DFT (PBEsol) predicts that the MgAg3Zn3 (10-10) surface [P63/m] (13.0 Å thick film) has a D(E) averaged from about 0.2 eV below to about 0.2 eV above EF of 0.298 states/eV per atom.
DFT (LDA) predicts that the TiSiGe (001) surface [P2/c] (8.4 Å thick film) has a D(E) averaged from about 0.2 eV below to about 0.2 eV above EF of 0.713 states/eV per atom.
hybrid DFT (HSE06) predicts that Pd4Au3In2 [C2/m] has a D(E) averaged from about 0.2 eV below to about 0.2 eV above EF of 0.243 states/eV per atom.
DFT (r2SCAN) gives a (10-10) slab of Ti6NiAs2 (thickness t ≈ 12 Å (ordered-cell indices), Nb substitution at the outermost Ti sites) a D(E) averaged from about 0.2 eV below to about 0.2 eV above EF of 0.989 states/eV per atom.
DFT (r2SCAN) predicts that the YIrSn (001) surface [Pnma] (8.0 Å thick film) (remark: doubtful) has a D(E) averaged from about 0.2 eV below to about 0.2 eV above EF of 0.604 states/eV per atom.
DFT (LDA) predicts that Heusler TaNi2Al has a D(E) averaged from about 0.2 eV below to about 0.2 eV above EF of 0.580 states/eV per atom and an average band velocity magnitude at EF of 3.511 10⁵ m/s.
DFT (PBEsol) predicts that the U2Fe2Sn (100) surface [P4/mbm] (7.2 Å thick film) has a D(E) averaged from about 0.2 eV below to about 0.2 eV above EF of 1.765 states/eV per atom and a near-EF spin polarization of 31.53 %.
DFT (PBEsol) predicts that the (100) surface of Fe3PtNi2 [Pmma] (5.5 Å film) has a D(E) averaged from about 0.2 eV below to about 0.2 eV above EF of 1.028 states/eV per atom, a near-EF spin polarization of -58.02 % and a maximum atom-resolved spin moment of 3.075 μ_B.